{"compound": "monoclinic HfO2", "space_group": "P21/c", "system": "Sn on Hf's site next to interstitial H, charge 0, spin 1/2, about C1 symmetry, nucleus: O with 1 H at 0.97 Å, 2 Hf at 2.14 to 2.24 Å and 1 Sn at 2.29 Å, 2.29 Å from the atom with the most spin", "method": "r2SCAN on HSE06 geometries", "remark": "this charge is never the stable one; in a test radical the isotropic part was over 25% off the all-electron value", "isotropic hyperfine parameter a for ¹⁷O [MHz]": -81.0, "oxygen-17 anisotropic hyperfine constant b, defined by A∥ = a + 2b [MHz]": -8.57}
{"compound": "quartz (SiO2)", "space_group": "P3221", "system": "C_i defect, charge +1, spin 1/2, about C1 symmetry, nucleus: O with 2 Si at 1.58 to 1.64 Å, 3.03 Å from the atom with the most spin", "method": "r2SCAN on HSE06 geometries", "remark": "a lower, rearranged state exists; in a test radical the isotropic part was over 25% off the all-electron value", "isotropic hyperfine parameter a for ¹⁷O [MHz]": -11.5, "oxygen-17 anisotropic hyperfine constant b, defined by A∥ = a + 2b [MHz]": -4.64}
{"compound": "sapphire (Al2O3)", "system": "nearest-neighbor Ge_Al–V_O pair, charge -2, spin 1/2, about C1 symmetry, nucleus: O with 3 Al at 1.76 to 1.83 Å, 2.64 Å from the atom with the most spin", "method": "PBEsol on HSE06 geometries", "isotropic hyperfine parameter a for ¹⁷O [MHz]": -49.8, "oxygen-17 anisotropic hyperfine constant b, defined by A∥ = a + 2b [MHz]": -8.12, "nuclear quadrupole coupling constant of ¹⁷O [MHz]": 2.49, "spin-up minus spin-down electron count in the atom's Voronoi cell [electrons]": 0.065}
{"compound": "InGaZnO4", "space_group": "P2/m", "system": "nearest-neighbor Al_Zn–V_Zn pair, Ga and Zn ordered in rows, charge 0, spin 1/2, about C1 symmetry, nucleus: O with 1 Ga at 1.90 Å and 1 Zn at 2.00 Å, with the most spin", "method": "PBEsol on HSE06 geometries", "remark": "this charge is never the stable one", "isotropic hyperfine parameter a for ¹⁷O [MHz]": -21.2, "oxygen-17 anisotropic hyperfine constant b, defined by A∥ = a + 2b [MHz]": -84.8, "nuclear quadrupole coupling constant of ¹⁷O [MHz]": -7.52, "spin-up minus spin-down electron count in the atom's Voronoi cell [electrons]": 0.573}
{"compound": "monoclinic ZrO2", "system": "Zr_i defect, charge +1, spin 1/2, about C1 symmetry, nucleus: O with 4 Zr at 2.13 to 2.28 Å, 3.41 Å from the atom with the most spin", "method": "DD-PBE0 on HSE06 geometries", "isotropic hyperfine parameter a for ¹⁷O [MHz]": -8.25, "oxygen-17 anisotropic hyperfine constant b, defined by A∥ = a + 2b [MHz]": -2.62, "nuclear quadrupole coupling constant of ¹⁷O [MHz]": -0.90, "spin-up minus spin-down electron count in the atom's Voronoi cell [electrons]": 0.039}
{"compound": "ZrSiO4", "space_group": "I41/amd", "system": "vacancy of O, charge -1, spin 1/2, about Cs symmetry, nucleus: O with 1 Si at 1.64 Å and 2 Zr at 2.11 to 2.25 Å, 2.25 Å from the atom with the most spin", "method": "PBEsol on HSE06 geometries", "isotropic hyperfine parameter a for ¹⁷O [MHz]": 1.70, "oxygen-17 anisotropic hyperfine constant b, defined by A∥ = a + 2b [MHz]": -1.75, "nuclear quadrupole coupling constant of ¹⁷O [MHz]": -3.02, "spin-up minus spin-down electron count in the atom's Voronoi cell [electrons]": 0.024}